DFT results

| compound | space group | system | theory | remark | theoretical bandgap energy [eV] | expt. |
|---|---|---|---|---|---|---|
| 2H-SnS$_2$ | - | two-dimensional structure, 1L | rev-vdW-DF2 | - | 1.49 | SnS2 (P-3m1): band gap = 2.27 eV (monolayer) |
| B2 HfCo | Pm-3m | (110) surface, 13.2 Å film | r2SCAN | not the ground state | 0.00 | - |